Simulation summary

crystal  symmetry  method  result
cubic CdIn2S4  -  HSE06 hybrid DFT  minimum direct CB1–CB2 splitting near the CBM (HSE06, up to 5 eV) 0.54 eV
InGeTe3  P-31m  HSE06 hybrid DFT  minimum direct CB1–CB2 splitting near the CBM (HSE06, up to 5 eV) 0.10 eV
orthorhombic LaInO3  -  HSE06 hybrid DFT  minimum direct CB1–CB2 splitting near the CBM (HSE06, up to 5 eV) 2.13 eV
chalcopyrite CdSnP2  I-42d  HSE06 hybrid DFT  minimum direct CB1–CB2 splitting near the CBM (HSE06, up to 5 eV) 0.93 eV
ZnIn2GeP4  I-42m  HSE06 hybrid DFT  minimum direct CB1–CB2 splitting near the CBM (HSE06, up to 5 eV) 0.45 eV
BaYCuTe3  Cmcm, #63  HSE06 hybrid DFT  minimum direct CB1–CB2 splitting near the CBM (HSE06, up to 5 eV) 0.49 eV; larger of the electron and hole density-of-states effective masses (HSE06) 0.508 mₑ
zincblende Ge0.5Si0.5  F-43m, #216  HSE06 hybrid DFT  minimum direct CB1–CB2 splitting near the CBM (HSE06, up to 5 eV) 0.28 eV
SbF3  Ama2, #40  HSE06 hybrid DFT  minimum direct CB1–CB2 splitting near the CBM (HSE06, up to 5 eV) 0.23 eV